Hf(Ga) in 3C-GaP was studied in HSE06 hybrid DFT, where its nearest-neighbour Hf–P distance, charge state +1 equals 2.47 angstrom, its hafnium displacement from the lattice site in the +1 charge state equals 0.12 angstrom, its nearest-neighbour Hf–P distance, charge state -1 equals 2.45 angstrom and its hafnium displacement from the lattice site in the -1 charge state equals 0.05 angstrom.